DFT results

Q: What does PBEsol give for a (101)-oriented surface of ordered Ge0.8Si0.2 (space group I4_1/amd) (11.8 Å film, hydrogen-capped)?
A: The electron affinity χ is 3.59 eV.

Task: estimate the PBEsol result for the point defect Se_S in a sheet of YZnPS (1 in 8).
Answer: electron affinity χ 5.20 eV

Task: estimate the r²SCAN result for a neutral S-on-Sn antisite in a sheet of HfSnSSe3 (24-atom cell) (remark: doubtful).
Answer: electron affinity χ 5.39 eV

Q: What does HISS give for a (11-20)-oriented surface of MgCdZnSe3 (space group P3m1) (8.3 Å film)?
A: The electron affinity χ is 3.56 eV.

Task: estimate the r²SCAN result for a (100)-oriented surface of InAlAsSb (space group Pmn2_1) (19.5 Å film).
Answer: electron affinity χ 3.86 eV

Q: What does HSE06 give for a (110)-oriented surface of double perovskite Ba2CdTeO6 (8.8 Å film)?
A: The electron affinity χ is 4.20 eV.

Task: estimate the r²SCAN result for a (010)-oriented surface of CuHgSI (space group Pna2_1) (4.2 Å film).
Answer: electron affinity χ 3.68 eV

Task: estimate the PBEsol result for a (100)-oriented surface of Cd2OSe (space group Cmc2_1) (7.5 Å film).
Answer: electron affinity χ 4.65 eV

Task: estimate the r2SCAN+D4 result for a (110)-oriented surface of LaCu2F6 (space group C2/m) (7.4 Å film).
Answer: electron affinity χ 4.82 eV

Task: estimate the r²SCAN result for a film, in (110) orientation, of K2CuO2 (about 11 Å thick (on the ordered crystal's own axes), with Co for the outermost Cu).
Answer: electron affinity χ 3.73 eV

Q: What does PBEsol give for a (11-20)-oriented surface of CdHg2Zn2S5 (space group R3m) (6.0 Å film)?
A: The electron affinity χ is 4.30 eV.

Q: What does r²SCAN give for a (100)-oriented surface of Al2BP3 (space group Imm2) (3.6 Å film)?
A: The electron affinity χ is 3.82 eV.

Task: estimate the HISS+SOC result for the (010) surface of GaNbO4 (space group P2/c) (5.6 Å film) (remark: doubtful: the cells may differ in a second way, such as a distortion that only some of them made, so their differences needn't come from the stated change).
Answer: electron affinity χ 3.10 eV

Q: What does LDA give for a sheet of Bi2Sb2Ga2Te9?
A: The electron affinity χ is 4.53 eV.

Task: estimate the v2-sregTM result for a (11-20)-oriented surface of CuSiAsS (space group R3m) (9.4 Å film).
Answer: electron affinity χ 4.82 eV

Task: estimate the HISS result for a (110)-oriented surface of Ga2Si2O7 (space group C2/m) (9.7 Å film).
Answer: electron affinity χ 3.77 eV

Task: estimate the PBEsol result for a (010)-oriented surface of Ca2MgS3 (space group Immm) (13.8 Å film).
Answer: electron affinity χ 2.42 eV

Task: estimate the HSE06 result for the (11-20) surface of BaCdOPo (space group P63mc) (11.1 Å film).
Answer: electron affinity χ 2.69 eV

Task: estimate the LDA result for a (110)-oriented surface of Ca2NbN3 (space group C2/c) (10.8 Å film).
Answer: electron affinity χ 0.75 eV

Task: estimate the WC result for a (100)-oriented surface of LiAg3Cl4 (space group I-42m) (11.6 Å film).
Answer: electron affinity χ 5.09 eV

Q: What does r²SCAN give for a (11-20)-oriented surface of potassium tantalum oxide (KTaO3) (space group R-3) (10.9 Å film)?
A: The electron affinity χ is 1.84 eV.

Q: What does MVS give for a (001)-oriented surface of CsAlSe2 (space group C2/c) (22.2 Å film)?
A: The electron affinity χ is 1.79 eV.

As measured, TiO2 (anatase, I41/amd) has an electron affinity of 3.9 eV.
Q: What does PBEsol give for a (101)-oriented surface of anatase (titania) (10.5 Å film)?
A: The electron affinity χ is 4.99 eV.

Task: estimate the PBEsol result for a (100)-oriented surface of BiAlO3 (space group Pnma) (8.1 Å film).
Answer: electron affinity χ 3.19 eV

Task: estimate the r²SCAN result for a 2D form of tungsten dioxydichloride (WO2Cl2) (space group Cc) (2 layers).
Answer: electron affinity χ 5.85 eV

Q: What does LDA give for a 2D form of InAlS3?
A: The electron affinity χ is 4.97 eV.

Q: What does r2SCAN+D4 give for a (001)-oriented surface of lithia (Li2O) (space group P4_2/mnm) (10.7 Å film)?
A: The electron affinity χ is 1.44 eV.

Task: estimate the LDA result for a film, in (001) orientation, of KHgSe (about 7 Å thick (on the ordered crystal's own axes)).
Answer: electron affinity χ 2.66 eV

Q: What does r²SCAN give for a (010)-oriented surface of MgCdZn2Se4 (space group Cm) (8.2 Å film)?
A: The electron affinity χ is 3.70 eV.

Task: estimate the HISS result for a (110)-oriented surface of Sr3BeN2O (space group P4/mmm) (5.3 Å film).
Answer: electron affinity χ 1.43 eV

Task: estimate the HSE06 result for a (10-10)-oriented surface of MgPb2Se3 (space group P-3m1) (7.2 Å film).
Answer: electron affinity χ 3.57 eV

Q: What does HSE06 give for a (11-20)-oriented surface of MgHg2ZnS4 (space group R3m) (4.0 Å film)?
A: The electron affinity χ is 3.25 eV.